Calculated properties

At the r2SCAN+rVV10 level, a Mo adatom on Ag(111) (remark: this method missed its lab check on barriers) shows a hopping diffusion barrier in the easiest direction of 0.035 eV.
According to harmonic transition-state theory on optB88-vdW//rev-vdW-DF2, CH3CH* → CH3C* + H* on the Si-terminated tetragonal WSi2(112) surface (remark: the same calculation in rev-vdW-DF2 missed its lab check on barriers; the surface itself rearranges) has a log10 of the forward rate constant in s⁻¹ (200 °C) of 6.1, a log10 of the forward rate constant in s⁻¹ (300 °C) of 7.3 and a log10 of the forward rate constant in s⁻¹ (400 °C) of 8.2.